DFT results

Formula	Symmetry	System	Method	Remark	Work function Φ [eV]
NbMo2S2Se4	Cm	sheet, 1 layer	HSE12s	-	5.77
WTe$_{2}$ (tungsten ditelluride)	-	Sb$_{\mathrm{Te}}$ defect in a sheet, sublattice concentration 1/24	HLE17	doubtful	5.96
PtIrGe$_{4}$	-	slab cut parallel to the (110) plane, ≈8-Å-thick layer	optB88-vdW	-	4.90
rhombohedral Cu$_{2}$AgPt(11-20) slab	R-3m	slab thickness = 6.8 Å	DFT-r2SCAN	-	4.44
tetragonal Ru$_{3}$VGe$_{2}$(101) slab	P4/mmm	slab thickness = 5.7 Å	DFT-PBEsol	-	4.49
Mg8PdAu2	Immm	(001) surface, 6.2 Å film	DFT-HSE06	-	3.82
tetragonal InAg$_{3}$(100) slab	I4/mmm	slab thickness = 6.2 Å	optB88-vdW	-	4.24
monoclinic Ag$_{7}$Au$_{4}$Sb(110) slab	C2/m	slab thickness = 11.2 Å	DFT-HSE06	-	4.44